formula; system; method; remark; activation barrier for hopping [eV]; migration volume (positive if pressure raises the barrier) [Å³]; rate of change of the diffusion barrier with equibiaxial tensile strain in the (001) plane, lowest value over orientations [meV/%]; strain derivative of the migration barrier for biaxial strain in the (001) plane (tensile positive), maximum over orientations [meV/%]; lowest (signed) strain coefficient of the migration energy among orientations, under uniaxial tension along [110] [meV/%]; largest (most positive) strain coefficient of the migration energy among orientations, under uniaxial tension along [110] [meV/%]
zinc-blende Si0.5Ge0.5; palladium diffusing interstitially, an ordered alloy, path: the lowest for long-range travel, charge 0; HSE06; not checked against measurements; 0.30; -0.5; 3; 5; -11; 16